Calculated properties

At the DFT-LDA level, rutile (TiO2) (+3% isotropic strain within the (110) plane) shows a wavenumber of the lowest-lying optical phonon at the Brillouin zone centre (negative if imaginary) of -213.6 cm-1, an ε∞ (isotropic average) of 8.261 and a long-wavelength index of refraction (isotropic average) of 2.874. Experiment gives unstrained TiO2 (rutile, P42/mnm) an electronic permittivity of 7.37 (weighted mean over directions) and a refractive index of 2.903 (at 589 nm, higher of two principal indices).